First-principles data

A defect pair of nitrogen at the oxygen position and nitrogen at the oxygen position in A-type La₂O₃ (charge +2, spin 1, on the O site with 6 La at a mean 2.73 Å and the O site with 4 La at a mean 2.39 Å, about Cs symmetry, nucleus: La with 6 O at 2.32 to 2.83 Å and 2 N at 2.61 to 2.93 Å, 2.93 Å from the atom with the most spin) was studied in r²SCAN on HSE06 geometries (remark: the isotropic part lacks core polarization), where its ¹³⁹La isotropic hyperfine coupling constant equals 3.18 MHz and its anisotropic HF constant b of ¹³⁹La (defined by A∥ = a + 2b) equals 5.03 MHz.

A defect pair of aluminum at the magnesium position and a magnesium vacancy in rocksalt MgO (charge 0, spin 1/2, about Cs symmetry, nucleus: O with 5 Mg at 2.00 to 2.07 Å, 3.05 Å from the atom with the most spin, mean of 2 alike) was studied in r²SCAN on HSE06 geometries (remark: HSE06, which gave the structure, may spread the hole too far; its structure isn't quite that of the measured centre; in a test radical the isotropic part was over 25% off the all-electron value), where its ¹⁷O hyperfine coupling (A_xx + A_yy + A_zz)/3 equals -7.52 MHz and its axial component of the ¹⁷O hyperfine tensor, (A∥ − A_iso)/2 equals -10.3 MHz.

Within HSE06 on r²SCAN geometries, the O atom (of those within 4 Å) whose 1s level changes most at interstitial H (charge -1) in amorphous Ga-Zn-O with Ga:Zn = 1:1 (remark: such values missed their lab check; a learned potential made the glass; some sites aren't minima in HSE06; some sites include a lasting rearrangement of the glass; most sites probably have a lower form) is found to have a ¹⁷O C_Q magnitude (mean of 34 sites) of 4.04 MHz, a minimum magnitude of the ¹⁷O quadrupolar coupling constant C_Q over 34 sites of 1.79 MHz, a max abs(C_Q) of ¹⁷O over 34 sites of 5.84 MHz, a 1σ dispersion in the magnitude of C_Q (e²qQ/h) for ¹⁷O over 34 sites of 1.10 MHz, a mean absolute ¹⁷O NQCC (C_Q) for the 9 sites with a first coordination shell of 2 Ga and 1 Zn of 4.94 MHz and a mean absolute ¹⁷O NQCC (C_Q) for the 6 sites with a first coordination shell of 2 Ga and 2 Zn of 3.15 MHz.

Within HSE06 on r²SCAN geometries, a Ga atom (neighbours O at 1.83, 1.83, 1.86 and 1.88 Å; nearest metal Ga at 2.82 Å; 4.97 Å from the defect) at an O vacancy holding one H (charge 0; as H on metal; the missing O was bonded to 3 Ga; nearest metals Ga at 1.9 Å, Ga at 2.1 Å, Ga at 2.3 Å, Ga at 3.1 Å and Ga at 3.1 Å) in non-crystalline Ga₂O₃ (remark: not checked against measurements; a learned potential made the glass; this method's Ga and In couplings were 30 to 70% too small in two measured radicals; the isotropic part lacks core polarization; this form is never the stable one in HSE06) is found to have an A_iso(⁶⁹Ga) of 102 MHz, a smallest-magnitude principal component of the ⁶⁹Ga HFC tensor of 98.0 MHz, a ⁶⁹Ga HFC tensor principal value of intermediate magnitude of 99.0 MHz and a principal value of A(⁶⁹Ga) with the largest magnitude of 109 MHz.

Interstitial bromine diffusion in Hf1 N1 [Fm3̄m] (resting state: Br_N + kicked-out N, values at the highest TS for 3D diffusion, Br coordination: 4 N + 4 Hf, off-lattice host N) was studied in r2SCAN meta-GGA, where its Bader charge on Br equals -0.60 e and its bromine atomic volume V from Bader partitioning equals 15.2 Å^3.

the reaction SiH₃CH₃* → CH₃* + SiH₃* on Si-terminated tetragonal WSi₂(112) precovered with 8.0 Cl per nm² (A = 1.24 nm²) was studied in RPBE//rev-vdW-DF2 (remark: the layer has a lower arrangement that the search missed; the surface itself rearranges; counts from the reactant's rearranged layer; the top may be too high, as its layer is in a higher form than the reactant's; may include a further rebuilding of the surface; only an estimate, as no saddle converged), where its energy of the activated complex relative to the reactant in the gas phase equals 4.39 eV and its ΔΔE_TS (covered − clean, each vs. gas phase) equals 2.80 eV.

a near-interface Si vacancy at nitrided SiO₂ on the polar faces of 4H-SiC (0.6 Å into the 4H-SiC from interface 1, the Si face, (0001), of 4H-SiC against nitrided SiO2, at a site bonded to 3 C + 1 N) was studied in HSE06 hybrid DFT (remark: one site in one model; this method missed its lab check), where its thermodynamic charge-state transition energy (-2/-3) measured from the valence band top of 4H-SiC equals 2.97 eV, its -2/-3 ionization level below the CBM of 4H-SiC equals 0.16 eV, its ε(-2/-3) − E_VBM, a-SiO₂ equals 5.53 eV and its E_c − E(-2/-3), amorphous SiO₂ equals 1.94 eV.

hexagonal SiC (4H, P6₃mc) containing 7.6×10²⁰ Be atoms/cm³ in place of 1.56% of the C atoms (neutral dopants periodically arranged on quasi-cubic sites (4 Si neighbors, symmetry 3m), undoped lattice constants from r2SCAN, SOC omitted) was studied in HSE06 on r²SCAN geometries (remark: not checked against measurements; another form is close in energy, and other methods may prefer it; one dopant per cell can't show mixed charge states), where its number of delocalized host-band carriers per dopant atom equals 0.00.

an antipolar Pbca HfO₂ (001) slab in vacuum (6 cation layers) (indexed to lattice parameters 10.0, 5.2 and 5.0 Å, clean slab, each 52 Å² surface cell containing 1 O vacancy and 2 Gd on second-cation-layer Hf sites) was studied in r²SCAN+rVV10 (remark: this method missed its lab check; includes a move of the O vacancy to the surface; includes a rearrangement of a face with the dopants in the middle), where its segregation energy (mid-film reference, negative values favorable) equals -0.363 eV per Gd.

Within rev-vdW-DF2 + harmonic transition-state theory, outward diffusion of H at the Si-terminated Mo3Si(110) surface (the most weakly bound atom of an adsorbed layer of 10.3 H atoms/nm² (7 per cell), with the others left on the surface, from its most stable site 2.15 to 4.3 Å deep to that up to 2.15 Å deep, no tunneling) (remark: not checked against measurements) is found to have a decadic logarithm of the 200 °C rate coefficient in s⁻¹ of 10.1, a decadic logarithm of the 300 °C rate coefficient in s⁻¹ of 10.6 and a decadic logarithm of the 400 °C rate coefficient in s⁻¹ of 11.1.

A neutral Be atom on In's site in clean In-adatom InN(0001)-(2×2) surface (surface supercell of 1.30 nm²) was studied in HSE06-D3(BJ)//r²SCAN+rVV10 (remark: r2SCAN+rVV10 missed its lab check; includes a rearrangement of the surface; the polar slab has an unscreened field; the reference's carrier lies at the surface, so it depends on that one's depth), where its segregation energy from the fifth atomic layer to an adatom's place (negative if favourable) equals 0.89 eV.

Within RPBE on r²SCAN geometries, potassium at the palladium position in Pd2 Si1 [P6̄2m] (lowest-energy inequivalent site) (remark: not checked against measurements) is found to have a heat of solution of potassium (references: bulk K and bulk Pd) of 2.60 eV.

Within TASK, an oxygen vacancy near the a-SiO₂/β-Ga₂O₃(010) interface (within a-SiO₂, 4.3 Å beyond interface 1, first shell of 2 Si) (remark: one site in one model; a nearby site is lower; a lower state of another sort isn't counted; not converged with the cell's size; the same calculation in HSE06 missed its lab check) is found to have an ε(+2/0) − E_VBM(β-Ga₂O₃) of 1.51 eV.

Within HSE06 hybrid DFT, carbon at the aluminum position in Al7 N8 Sc1 [Cm] (chemically ordered alloy, 2a site, 4 N neighbors, mean bond length 1.91 Å) (remark: a charge may not be stable; the host's gap may be too narrow; this method missed its lab check) is found to have a trap depth E_c − E_t (2−/3−) of 0.16 eV.

Within HSE06 hybrid DFT, a defect pair of calcium at the aluminum position and zirconium at the aluminum position in corundum (Al₂O₃) (charge -1, spin 1/2, about C3 symmetry, nucleus: O with 3 Al at 1.82 to 1.97 Å and 1 Zr at 2.08 Å, 2.08 Å from the atom with the most spin, mean of 3 alike) is found to have a smallest-magnitude principal value of the ¹⁷O hyperfine tensor of 3.52 MHz, an intermediate-magnitude principal value of the ¹⁷O hyperfine tensor of 3.84 MHz, a ¹⁷O A-tensor eigenvalue of largest magnitude of -5.02 MHz and a core spin-polarisation contribution to A_iso(¹⁷O) of 1.31 MHz.

Within LAK on r²SCAN geometries, the P63mc phase of GaN incorporating 1.2×10²¹ Bi atoms per cm³ in place of 2.78% of its N atoms (periodically doped with neutral impurities, r2SCAN cell parameters from before doping, excluding SOC) (remark: not checked against measurements) is found to have a number of delocalized host-band carriers per dopant atom of 0.00.

Within HSE06 ΔSCF on r²SCAN+rVV10 geometries, a C atom (in C4H13N2OV; bonded to 3 H and N; one of 4 alike) of the adsorbed product of the step O-V(NMe2)3* + H2O → O-V(NMe2)2(OH)* + HNMe2 (earlier: V(NMe2)4 binds at O-H and loses NMe2 as HNMe2) on α-cristobalite SiO2(101) with 4.9 single silanols per nm² (coverage 0.61 per nm²) (remark: its lab check passed, but had no case like this; the product may have lower forms) is found to have a C 1s core ionization energy (relative to the vacuum level of the surface with no adsorbate, calibrated using one experimental peak) of 291.29 eV.

Within harmonic transition-state theory on RPBE//rev-vdW-DF2, the splitting of surface-bound N₂H₄ into 2 surface-bound NH₂ fragments on molybdenum(110) with a pre-existing chlorine coverage of 5.3 atoms per nm² (A = 1.12 nm²) (remark: the layer rearranges into a higher form than its reference, and a lower one may exist; any barrier to entering the layer is left out) is found to have a base-10 logarithm of the reaction probability per incident gas molecule at 300 °C, if not blocked by the layer of -2.3.

Within DD-PBE0 + transition-state theory with r²SCAN prefactors, interstitial H in amorphous In-Ga-Zn oxide (In:Ga:Zn = 1:3:2) (168-atom sample no. 3) (remark: a learned potential made the glass; the activation energy is too high, to judge by measurements) is found to have a log D (base 10, D in cm²/s) at 100 °C with E_F pinned at the CBM and trapping in the -1 charge state of -23.0.

The reaction O-SnI3* + H2O → O-SnI2(OH)* + HI (co-reactant's ligand exchange; following O-H* + SnI4 → O-SnI3* + HI; the grafted Sn is bonded to two O of the surface; one surface proton has also moved) on hydroxylated wurtzite ZnO(0001), with 5.6 bridging OH per nm² (1.08 nm² cell) was studied in HSE06-D3(BJ)//r²SCAN+rVV10 (remark: r2SCAN+rVV10 missed its lab check on barriers; other bonds change too; the barrier may be largely the molecule's release from another site; the polar slab has an unscreened field; the saddle may be that of another motion), where its surface reaction barrier from the adsorbed reactant, E_act equals 2.96 eV, its apparent barrier referenced to separated reactants equals 1.68 eV and its energy barrier of the reverse surface reaction, from adsorbed products equals 0.76 eV.

A Cl atom (bonded to Al; one of 2 alike) of intact adsorbed AlMeCl2 on Ru(0001)-(1×1)-H with H in all fcc hollows (coverage 0.99 × 10¹⁴ cm⁻²) was studied in PBEsol ΔSCF on r²SCAN+rVV10 geometries (remark: its lab check passed, but had no case like this), where its Cl 2p3/2 binding energy (referenced to the Fermi level, calibrated to one measured line) equals 198.02 eV.

Within HSE06 on r²SCAN geometries, an O atom (bonded to 1 In and 2 Ga at 1.85 to 2.19 Å) in amorphous oxide with a metal composition of In:Ga:Zn = 1:2:1 (defect-free quenched configuration #5) (remark: such values missed their lab check; a learned potential made the glass) is found to have a ¹⁷O quadrupolar coupling constant C_Q of -3.74 MHz.

Within HSE06 on r²SCAN geometries, fluorine on the carbon sublattice at the Si-core 90° Shockley partial dislocation in C1 Si1 [F4̄3m] (Burgers vector 1/6⟨112⟩, line along ⟨110⟩, glide plane (111), core structure: glide set, with the double-period reconstruction, one defect per 12.3 Å of line) (remark: not checked against measurements) is found to have a lowest-formation-energy charge state in the dislocation core, E_F at midgap of 1 e, a stable q (bulk site, E_F − E_V = E_g/2) of 2 e, an ε(+1/0) − E_VBM,bulk at the core of 2.11 eV, an ε(+3/+2) − E_VBM in the bulk of 1.09 eV and an ε(+2/+1) − E_VBM in the bulk of 1.24 eV.

the reaction SiH2I2* → SiH2I* + I* on Si-terminated C54-TiSi2(111) precovered with 10.3 Cl per nm² (1.36 nm² cell) was studied in harmonic transition-state theory on r²SCAN+rVV10//rev-vdW-DF2 (remark: the same calculation in rev-vdW-DF2 missed its lab check on clean surfaces' barriers; the layer has a lower arrangement that the search missed; the barrier may be too high, as the path starts above the reactants' lowest state; the surface itself rearranges; counts from the reactant's rearranged layer; the top may be too high, as its layer is in a higher form than the reactant's; may include a further rebuilding of the surface; no saddle was found on the path), where its base-10 logarithm of the reaction probability per incident gas molecule at 300 °C, if not blocked by the layer equals -21.3.

A Ga atom (bonded to 4 O; 3.41 Å from the defect) at an O vacancy holding one H (charge +1; as H on metal; the missing O was bonded to 1 In and 2 Zn; nearest metals Zn at 1.9 Å, Zn at 1.9 Å, In at 2.8 Å, Ga at 3.2 Å and Ga at 3.4 Å) in amorphous oxide with a metal composition of In:Ga:Zn = 1:1:2 was studied in LAK on r²SCAN geometries (remark: such values missed their lab check; a learned potential made the glass), where its ⁷¹Ga C_Q equals -8.8 MHz.

layered hexagonal (held flat) Zn₀.₆₇Mg₀.₃₃O with Se on 8.33% of the anion sites (relaxed lattice parameters and positions (zero stress), one Zn₃₂Mg₁₆O₄₄Se₄ SQS, no configurational averaging) was studied in HSE06 on r²SCAN+rVV10 geometries (remark: not checked against measurements), where its relative energy (wurtzite phase = 0) equals 125.8 meV per formula unit.

Within r²SCAN+rVV10, a rearranged form of bare monoclinic ZrO2(001), after replacing 0.9 O per nm² by 2 F each (1.07 nm² cell) (remark: a rebuilt layer, which a real surface needn't reach) is found to have a mean Bader charge before modification of surface Zr bonded to 1 F of the added atoms of 2.61 e, an average Bader charge on surface Zr atoms with 1 added F, after surface modification of 2.66 e, an initial mean bond distance to back-bonded O neighbours, intact bonds, for surface Zr that takes up 1 added F of 2.124 Å and an average length of the unbroken Zr–O back bonds after surface modification, for surface Zr atoms with 1 added F attached of 2.134 Å.

A defect pair of lanthanum at the hafnium position and phosphorus at the silicon position in Hf1 O4 Si1 [I4₁/amd] (most stable configuration of each charge state) was studied in r2SCAN meta-GGA (remark: one charge would lose its carrier to a band; not checked against measurements), where its trap level E_t − E_v (+/0) equals -0.11 eV, its pressure coefficient of the (+1/0) transition level relative to the valence band maximum equals 4 meV/GPa and its linear pressure coefficient of E_CBM − ε(+1/0) equals 20 meV/GPa.

Within HSE06 on r²SCAN geometries, an O atom (bonded to 2 In and 2 Zn; 3.24 Å from the defect) at an O vacancy holding two H (charge +2; as one H on metal and a hydroxyl; the missing O was bonded to 3 In and 1 Zn; nearest metals Zn at 1.7 Å, In at 2.0 Å, In at 2.6 Å, In at 3.0 Å and In at 3.6 Å) in amorphous In-Zn-O with In:Zn = 1:3 (remark: such values missed their lab check; a learned potential made the glass; the sign means little, as η is near 1) is found to have a ¹⁷O quadrupolar coupling constant C_Q of 2.09 MHz.

A Si atom (bonded to 4 Si at 2.36 to 2.63 Å; 2.1 Å from the defect's centre; 3.4 Å into the Si from the interface) at a Si vacancy (charge -1; spin moment 1 μB; 2.1 Å into the Si from the interface) in a stack of SiO₂ on Si(001), 1.5% biaxial tensile strain was studied in PBEsol ΔSCF on HSE06 geometries (remark: atoms' shifts narrowly missed their lab check; one small model of the interface; the mean of any spin-split line; atoms move off their sites; the frozen core made Si's shifts 12% too large in test molecules), where its Si 2p core-level shift relative to the mean binding energy inside defect-free Si equals -0.74 eV.

The reaction Sb(CH3)3(g) → Sb(CH3)2* + CH3* (dissociative adsorption; Sb(CH3)2 goes to the Ga atom and CH3 to the As atom) at two bonded surface atoms (bare Ga and bare As) on clean GaAs(111)A-2×2 (1.66 nm² cell) was studied in RPBE//r²SCAN+rVV10 (remark: not checked against measurements), where its adsorption energy before reaction (negative if bound) equals -0.04 eV and its E(product) − E(separated reactants) equals 0.80 eV.

A Cl atom (bonded to Si, and to Si of the surface) of intact adsorbed SiH2Cl2 on clean β-Si₃N₄(101̄0) slab (coverage 0.76 × 10¹⁴ cm⁻²) was studied in r²SCAN ΔSCF on r²SCAN+rVV10 geometries (remark: its lab check passed, but had no case like this; at best metastable, as a reacted form is lower), where its Cl 2p3/2 core ionization energy (relative to the vacuum level of the surface with no adsorbate, calibrated using one experimental peak) equals 206.81 eV.